First-principles data

Si(110):H with a single H on every topmost Si atom, surface Si atom (bonded to 3 Si, and to Hf of the adsorbate; 0.1 Å above the adsorbate-free surface's top heavy atom) beside the adsorbed product of the step Si-H* + HfCl4 → Si-HfCl3* + HCl, coverage 0.80 per nm² / HSE06 ΔSCF on r2SCAN+rVV10 geometries (remark: its lab check passed, but had no case like this; the product may have lower forms) / Si 2p3/2 binding energy (referenced to the vacuum level of the adsorbate-free surface, calibrated to one measured line) 103.77 eV / Si 2p3/2 core-level shift with respect to the substrate line -0.18 eV